Task: estimate the r2SCAN result for ZnMn<sub>3</sub>CN (P-3m1).
Answer: formation energy per atom -0.23 eV atom⁻¹

Experimentally, Y2WO6 (P2/c) has a formation enthalpy of -2929 kJ/mol.
Q: What does r2SCAN give for yttrium oxytungstate (P2<sub>1</sub>2<sub>1</sub>2<sub>1</sub>)?
A: The formation energy per atom is -3.30 eV atom⁻¹.

Q: What does r2SCAN+rVV10 give for InPbClF<sub>2</sub> (P2<sub>1</sub>/m)?
A: The formation energy per atom is -1.91 eV atom⁻¹.

Task: estimate the r2SCAN result for GaSr<sub>2</sub>AsN (P2<sub>1</sub>/m).
Answer: formation energy per atom -0.91 eV atom⁻¹

Task: estimate the r2SCAN+rVV10 result for CsH2SI (Pmma).
Answer: formation energy per atom -0.79 eV atom⁻¹

Q: What does r2SCAN give for Rh<sub>3</sub>PbRb<sub>2</sub>F<sub>12</sub> (R-3m)?
A: The formation energy per atom is -2.17 eV atom⁻¹.

Task: estimate the r2SCAN result for Fe2Co (P-3m1).
Answer: formation energy per atom -0.16 eV atom⁻¹

Q: What does r2SCAN give for Mg3Pd2In4 (C2/m)?
A: The formation energy per atom is -0.35 eV atom⁻¹.

Q: What does r2SCAN give for ordered CoSb<sub>0.75</sub>As<sub>0.25</sub> (Pmm2)?
A: The formation energy per atom is -0.03 eV atom⁻¹.

Q: What does r2SCAN+rVV10 give for C<sub>8</sub>H<sub>10</sub>N<sub>2</sub>O<sub>7</sub>S (P-1)?
A: The formation energy per atom is -0.62 eV atom⁻¹.

Task: estimate the r2SCAN+rVV10 result for Mg<sub>2</sub>Ba<sub>2</sub>Sb<sub>2</sub>O (P6<sub>3</sub>/mmc).
Answer: formation energy per atom -1.62 eV atom⁻¹

Q: What does r2SCAN give for CrMn<sub>3</sub>Na<sub>4</sub>Se<sub>8</sub> (R-3m)?
A: The formation energy per atom is -1.03 eV atom⁻¹.

Task: estimate the r2SCAN+rVV10 result for Y<sub>3</sub>SrSe<sub>4</sub> (Cmmm).
Answer: formation energy per atom -2.10 eV atom⁻¹

Q: What does r2SCAN give for mückeite (NiCuBiS<sub>3</sub>)?
A: The formation energy per atom is -0.41 eV atom⁻¹.

Task: estimate the r2SCAN result for Sc<sub>3</sub>P<sub>2</sub>Se (P6<sub>3</sub>/mmc).
Answer: formation energy per atom -1.82 eV atom⁻¹

Task: estimate the r2SCAN+rVV10 result for C13H13N3O4 (Pc).
Answer: formation energy per atom -0.22 eV atom⁻¹